Simulation summary

Compound & Symmetry & Case & Method & Remark & Ea(Mo, ∥ c, 300 °C) for net transport, non-tracer [eV] & log10 of the mass-transport (non-tracer) diffusion coefficient of Mo along the c axis in cm²/s at 100 °C & log10 of the mass-transport (non-tracer) diffusion coefficient of Mo along the c axis in cm²/s at 300 °C & log10 of the mass-transport (non-tracer) diffusion coefficient of Mo along the c axis in cm²/s at 400 °C & pre-exponential factor of the net-transport (non-tracer) diffusion coefficient of Mo along the c axis [cm²/s] & c-axis diffusion activation volume of Mo for net transport, not tracer diffusion [atomic volumes] \\
\hline
MoSi₂ & I4/mmm & stoichiometric crystal & r2SCAN + transition-state theory with r2SCAN vibrations & this method missed its lab check on diffusion in compounds; a lower path may exist; uses lower magnetic states in which it wasn't relaxed; may not be converged with the cell's size & 8.91 & -117.6 & -75.6 & -64.0 & 500 & 1.66 \\